BiCr2AgF8 (I422); HSE06 hybrid DFT; calculated Eg 3.86 eV
Zn3MgSe3Te (P3m1), -1% biaxial strain in the (11-20) plane; GGA-PBEsol; calculated Eg 0.52 eV